crystal  functional  remark  energy of CH4's fragments side by side in the try's functional [eV]
monoclinic AlNbO₄ (001)  DFT (r2SCAN)  on (001), C next to Al, H to O  0.96